First-principles data

cubic BaPo (Fm-3m) | the Bethe-Salpeter equation (on r2SCAN's bands) | lowest singlet exciton binding energy from the Bethe–Salpeter equation: 0.153 eV | lowest bright exciton oscillator strength for optimally polarised light: 1.6 per nm³ | total oscillator strength of the first bright excitonic transition: 1.59 per nm³ | offset above S<sub>1</sub> of the lowest singlet exciton that is not optically dark: 8 meV | energy separation from S<sub>1</sub> to the first bright excitonic state: 8 meV
orthorhombic La<sub>3</sub>In<sub>7</sub> (Cmmm) | r2SCAN, for the best-conducting or the mean polarisation | energy ħω_pl of the lowest plasma resonance (highest-conductivity or mean polarisation): 11.75 eV